We ran GFN1-xTB (tight binding) on In5P3As2 in I-4m2 and found that its lowest optical phonon frequency at Γ (imaginary shown as negative) is 30.36 cm-1.